Computed values

Crystal	Space group	Case	Theory	Interatomic distance of the most elongated Al-N neighbor pair at 0% applied shear strain [Å]	Interatomic distance of the most elongated Al-N neighbor pair at 1.4% applied shear strain [Å]	Interatomic distance of the most elongated Al-N neighbor pair at 3.5% applied shear strain [Å]	Interatomic distance of the most elongated Al-N neighbor pair at 7% applied shear strain [Å]	Interatomic distance of the most elongated Al-N neighbor pair at 10.5% applied shear strain [Å]	Interatomic distance of the most elongated Al-N neighbor pair at 14% applied shear strain [Å]
aluminum nitride (AlN)	P63mc	WZ structure, constant hydrostatic P = 8 GPa, (0001)[1-100] shear loading, other σij relaxed, stress and strain referenced to the unsheared crystal at P	r2SCAN meta-GGA	1.865	1.868	1.873	1.882	1.891	1.902